DFT results

ordered Cs0.5K0.5C [Pnma, #62], (010) face, thickness t = 8.8 Å; PET-MAD-S 1.6+D3(BJ) (machine-learned potential); specific surface energy: 0.4 J m⁻²
Ga2BAs3 [I-4m2], (100) surface, 7.5 Å film; DFT-LDA (remark: doubtful: it includes the strain energy of another functional's geometry); specific surface energy: 0.8 J m⁻²
KLi2SbSe4 [I-42m, #121], (100) face, thickness t = 7.0 Å; r2SCAN meta-GGA; specific surface energy: 0.2 J m⁻²
Hg5SeTe4 [Cm], (010) surface, 6.8 Å film; PBEsol+D3 (remark: doubtful: it includes the strain energy of another functional's geometry); specific surface energy: 0.4 J m⁻²
ordered CdSe0.75Te0.25 [R3m, #160], (11-20) face, thickness t = 8.7 Å; r2SCAN meta-GGA; specific surface energy: 0.3 J m⁻²
ordered Ga0.2Al0.8P0.2As0.8 [Cm, #8], (010) face, thickness t = 8.0 Å; r2SCAN meta-GGA; specific surface energy: 0.9 J m⁻²
Mg2YAs2 [P-3m1], (0001) surface, 13.7 Å film; r²SCAN+D3(BJ)+SOC (remark: doubtful: it includes the strain energy of another functional's geometry); specific surface energy: 0.9 J m⁻²
V5Ge [Cmmm], (100) surface, 10.3 Å film; r2SCAN meta-GGA; specific surface energy: 2.5 J m⁻²
SrMg4 [I4/m, #87], (101) face, thickness t = 12.8 Å; HSE06 hybrid DFT (remark: doubtful: it includes the strain energy of another functional's geometry); specific surface energy: 0.8 J m⁻²
VCoSi [R-3m, #166], (11-20) face, thickness t = 3.7 Å; DFT (PBEsol); specific surface energy: 2.2 J m⁻²
InAlPAs [Pmn21], (100) surface, 4.1 Å film; r²SCAN+rVV10 (remark: doubtful: it includes the strain energy of another functional's geometry); specific surface energy: 0.7 J m⁻²
Zr3Ni4Si2 [P-62m, #189], (10-10) face, thickness t = 16.3 Å; r2SCAN meta-GGA; specific surface energy: 2.3 J m⁻²